Calculated properties

formula	space group	system	method	remark	Nf↑ − Nf↓ in the atom's PAW sphere [electrons]
monoclinic ZrO2	P21/c	C on O's site next to interstitial H, charge 0, spin 1/2, on the O site with 3 Zr at a mean 2.09 Å, about C1 symmetry, nucleus: Zr with 6 O at 2.04 to 2.29 Å and 1 C at 2.33 Å, 2.33 Å from the atom with the most spin	HSE06	this charge is never the stable one	0.001